DFT results

tetragonal LaYV2O8 [I-4m2], [110], [001] shear strain component = +1.12% / PBEsol / ΔE vs. the undeformed cell 0.210 meV per atom / shearing stress (τ) 0.438 GPa
trigonal InAl2P3 [P3m1], [0001], [1-100] shear strain component = +1.2% / PBE (remark: doubtful) / m_e* 0.36 m0